Compound	Symmetry	Case	Theory	Remark	Result
reaction 2 Al(CH3)3(g) + MoO2I2(g) → Mo(s) + 2 AlI(g) + 2 CO(g) + H2(g) + 4 CH4(g)	-	-	CCSD(T) with measured sublimation enthalpies	-	enthalpy of reaction at 298 K 1.37 eV
interstitial H at the interfaces of SiO2 with both polar surfaces of 4H-SiC	-	4.1 Å into the amorphous SiO2 from interface 2, the C face, (000-1), of 4H-SiC against SiO2, bonded to 1 O at charge +1, bonded to 1 Si at charge -1	r²SCAN	one site in one model; shallow levels aren't counted	thermodynamically stable charge state with E_F at the 4H-SiC valence band maximum 1 e; stable charge q for a Fermi energy at the 4H-SiC conduction-band edge -1 e
one chromium atom on an unsupported, defect-free monolayer of 1H-MoS2	-	TS for passing through the sheet	r2SCAN+rVV10	-	E_def(sheet) 4.84 eV
reaction CH4* → CH3* + H* on Al-terminated θ-CuAl2(001) precovered with 8.2 CH3 per nm²	-	periodic surface cell of 1.46 square nanometres	rev-vdW-DF2	this method missed its lab check on clean surfaces' barriers; the surface itself rearranges; the layer rearranges into a higher form than its reference, and a lower one may exist	E_a of the reverse step, with the products adsorbed apart as the reference 1.38 eV
gas-phase dissociation RhMe2 → RhMe + CH3	-	-	CCSD(T)//ωB97X-D3(BJ)	not checked against measurements; a ground state's spin is unsure	bond dissociation energy (BDE) at 0 K 2.42 eV
non-crystalline In–Ga–Zn oxide with [In]:[Ga]:[Zn] = 2:2:1	-	O atom (bonded to 2 In and 2 Zn; to 3 In and 1 Zn without the defect; 2.51 Å from the defect) at interstitial H (charge -1; as H on metal; nearest metals Zn at 1.9 Å, In at 1.9 Å, In at 2.1 Å, In at 3.2 Å and In at 3.3 Å)	r²SCAN	not checked against measurements; a learned potential made the glass; usually not the lowest form at this charge; without the cell's charged background, about 0.2 eV higher per unit of positive charge; with the core hole its sign may differ	initial-state O 1s binding energy relative to the average for oxygen in the defect-free film -0.81 eV; O 1s BE shift (initial state only, same atom, defective minus pristine) -0.12 eV
a Si dangling bond (backed by two Ge and one O) near the interface of HfO2/SiO2 on Si0.75Ge0.25(001) strained to Si	-	0.4 Å into the Si0.75Ge0.25 from interface 4, the lower (001) face of Si0.75Ge0.25 against SiO2, total charge 0, reaction: among the atoms of Si-Cl + H2O, a step that breaks Si-Cl and forms Si-O, Hf-Cl and Cl-H	r²SCAN	one path at one site in one model; a more direct path may be much lower; the reactants have a lower arrangement; only H's modes are counted, with one too many at the saddle; not checked against measurements	zero-point vibrational energy (ZPVE) correction to the forward barrier height, with H -0.015 eV; zero-point energy correction to the forward activation energy, with deuterium -0.011 eV; zero-point vibrational energy correction to the reverse activation barrier, ordinary hydrogen (¹H) 0.062 eV; ΔZPE‡_rev (D) 0.044 eV; ZPE correction to the reaction energy (H) -0.077 eV; zero-point energy contribution to ΔE of reaction, with deuterium -0.054 eV
antipolar Pbca-ZrO2 with 6.25% of the host cations replaced by cadmium and 3.12% of the oxygen sites left vacant to compensate	-	stress-free, Zr30Cd2O62 SQS supercell, one configuration	r²SCAN	not checked against measurements	computed E_gap (counting any defect levels) 3.73 eV
A-La2O3	-	vacancy-vacancy pair (V(O)–V(O)), charge -3, spin 3/2, on the O site with 4 La at a mean 2.39 Å and the O site with 4 La at a mean 2.39 Å, about C2h symmetry, nucleus: O with 4 La at 2.31 to 2.42 Å, 2.4 Å from the atom with the most spin, mean of 4 alike	r2SCAN on HSE06 geometries	the ground state is unsure; in a test radical the isotropic part was over 25% off the all-electron value	a_iso(¹⁷O) -2.39 MHz; oxygen-17 anisotropic hyperfine constant b, defined by A∥ = a + 2b 1.10 MHz
zinc blende GaN with Zn on 8.33% of the cation sites and Si on 8.33% of the cation sites	-	stress-free, one quasi-random Ga40Zn4Si4N48 cell	GGA-PBEsol	not checked against measurements	a-axis lattice parameter 4.475 Å
single water molecule incorporated molecularly or as two hydroxyl groups in amorphous indium gallium zinc oxide (In:Ga:Zn = 1:3:2)	-	at a site beside a void where it rests at charge 0 as two hydroxyls, with O bonded to Ga at 1.86 Å, Zn at 1.94 Å, and O bonded to Ga at 1.87 Å	DD-PBE0	a learned potential made the glass; not checked against measurements, and a related check on crystals missed; one site in one model	ΔE(molecule → 2 OH) -0.41 eV
reaction of adsorbed Al(C2H5)3F with adsorbed TiF3 to give adsorbed Al(C2H5)2F and adsorbed Ti(C2H5)F3 on Al-terminated γ-TiAl(110)	-	-	harmonic transition-state theory on RPBE//rev-vdW-DF2	-	lg(k_rev/s⁻¹) at 300 °C, site-normalised, unit coverages 2.0
amorphous HfO2 film surface with an areal OH density of 6.7/nm²	-	reaction O-H* + TiCl4 → O-TiCl3* + HCl, at a gas pressure of 10 Pa, in a 1.19 nm² simulation cell	transition-state theory on optB88-vdW//r2SCAN+rVV10	not checked against measurements; one patch of a glass that a learned potential made	Arrhenius activation energy for desorption of the gaseous product at 250 °C 0.20 eV; log10(k_des/s⁻¹) of the gaseous product at 250 °C 12.6
zinc-blende GaAs	F-43m	Mn on Ga's site, net spin 4 μB at charge 0 and 5 μB at charge -1	HSE	depends on the cell's size; such values missed their lab check	0 K emission peak width (FWHM) for capture of a CBM electron by the 0 charge state 0.08 eV; PL FWHM (0 K, hole capture, initial charge -1) 0.07 eV
perovskite-phase SrTiO3 with La occupying 2 of the Sr sites and Ga occupying 2 of the Ti sites in 8 formula units	-	one quasi-random cell, stress-free, space group Cm, pseudocubic axes a ≤ b ≤ c, single domain at 0 K and fixed strain	GGA-PBEsol	the same calculation in r2SCAN+rVV10 missed its lab check; functionals disagree on whether it's polar; seems to include a switch that may be irreversible; the cell is polar, so this may be a frozen ferroelectric's response; omits the quantum motion that keeps real SrTiO3 non-polar	a-axis large-signal dielectric constant κ for a ±1 MV/cm field swing 160; change in a-axis polarization from 0 to 1 MV/cm for the field polarity with the smaller response 10.84 μC/cm2; capacitive energy density at an a-axis electric field of 1 MV/cm with the stiffer polarity 4.29 J/cm³; dielectric polarisation induced along a by a 1 MV cm⁻¹ field in the higher-permittivity sense 17.27 μC/cm2; a-axis stored energy density U at 1 MV/cm for the softer polarity 4.13 J/cm³
SiHI2 adsorbed on Si-terminated PtSi(011) (axes b < a < c) precovered with 3.8 CH2CHCH2 per nm²	-	periodic surface cell of 1.58 square nanometres	r2SCAN+rVV10//rev-vdW-DF2	the same calculation in rev-vdW-DF2 missed its lab check on clean surfaces	formation energy (gas-phase references: HI, SiH4, H2) -2.29 eV; weakening of adsorption relative to the clean surface (positive if weaker) 0.57 eV
3C-SiC	#216	lithium-for-silicon substitution (Li(Si))	HSE	-	ZPL (h⁺ capture at q = -1) 1.22 eV; lattice relaxation energy for hole capture by the -1 charge state 0.36 eV; average vibrational quantum for hole capture by a center of charge -1 74 meV; lower-bound Huang-Rhys factor for capture of a hole by the defect with charge -1 4.8; classical activation barrier to radiationless hole capture at a centre of charge -1 0.52 eV; E_em (radiative h⁺ capture, initial charge -1) 0.86 eV
alpha-quartz SiO2	-	hydrogen-aluminum pair (H(i)–Al(Si)), charge 0, atom: Al with 4 O at 1.69 to 1.89 Å, part of the defect	r2SCAN ΔSCF	such values missed their lab check, which had only other elements	Al 2p core-level shift with respect to Al_Si in the -1 charge state 1.75 eV; Al 2p initial-state CLS vs. Al_Si (q = -1) 1.72 eV; core-hole screening contribution to the Al 2p binding-energy shift with respect to substitutional Al_Si with charge -1 0.03 eV
isolated neutral Ga–Pb atom pair	-	lowest state found, positive when the dipole vector (− to +) points toward Pb	scalar-relativistic r2SCAN	-	permanent dipole moment (PDM) at R = 2.4 Å 0.06 D
gaseous GeH2(OH)2	-	name: dihydroxygermane	PBE0-D3(BJ)//ωB97X-D3(BJ)	not checked against measurements	vertical IP 11.03 eV; adiabatic ionization potential 10.38 eV
gas-phase reaction Si(CH2tBu)Cl3 → SiCl3 + CH2tBu	-	-	ωB97M(2)//PBE0-D3(BJ)	-	bond-breaking enthalpy at 298 K 385.8 kJ/mol
adsorbed NH2 layer on the Si-terminated (210) surface of HfSi (lattice constants b < c < a)	-	periodic surface cell of 1.07 square nanometres	RPBE//rev-vdW-DF2	not checked against measurements	average formation energy per adsorbate with respect to NH3 and H2 gases, 0.9 adsorbates/nm² -0.30 eV; average formation energy per adsorbate with respect to NH3 and H2 gases, 3.7 adsorbates/nm² -0.27 eV; average formation energy per adsorbate with respect to NH3 and H2 gases, 5.6 adsorbates/nm² -0.27 eV; average formation energy per adsorbate with respect to NH3 and H2 gases, 7.5 adsorbates/nm² -0.15 eV; average formation energy per adsorbate with respect to NH3 and H2 gases, 11.2 adsorbates/nm² 0.11 eV; average formation energy per adsorbate with respect to NH3 and H2 gases, 15.0 adsorbates/nm² 0.52 eV
perovskite BaTiO3 with 1 Sc for Ti and 1 Ta for Ti in 8 formula units	-	lowest arrangement found, stress-free, space group Cm, pseudocubic axes a ≤ b ≤ c	LDA	not checked against measurements	cell length a 3.968 Å; b-axis lattice constant 3.968 Å; c lattice parameter 4.009 Å; cell volume per formula unit 63.13 Å3; ⟨B–X–B⟩ angle (B = octahedral cation, X = bridging anion) 174.7 degrees; greatest deviation of any interaxial angle from 90° 0.1 degrees
beta-Ga2O3	#12	hydrogen-sulfur pair (H(i)–S(O)), net charge +1, oxygen site of coordination number 3, defect symmetry C1	r²SCAN	the structure may be metastable in r2SCAN	hydrogen–oxygen bond distance in the defect center 0.978 Å; H···A distance (A = nearest acceptor faced by the defect H, here O) 2.443 Å; net μ_spin 0 Bohr magnetons